Computed values

1. FO$_{4}$PW in C2/c, #15, neutral V$_{\mathrm{O}}$ center (site 1 of 2), 28-atom supercell, elemental reference states: r²SCAN+rVV10 E$_{f}$ 3.3 eV
2. ZrTi5C6 in C2/m: DFT-r2SCAN unit-cell edge length a 5.390 Å, b lattice parameter 9.335 Å, unit cell dimension c 5.391 Å, calculated density 5.229 g/cm³, mean nearest-neighbour distance 2.161 Å, lattice angle β of the conventional cell 109.5 degrees